DFT results

PBEsol on r²SCAN+rVV10 geometries gives a free-standing (110) film of 6 cation layers cut from anatase (I41/amd) TiO2 (bare) (remark: not checked against measurements; these methods wrongly put other TiO2 phases below rutile) a total energy referenced to the bulk rutile structure (space group P42/mnm) of 540.9 meV per cation and a bulk transformation energy from rutile (P42/mnm) to the polymorph from which the slab was cut of -63.4 meV per cation.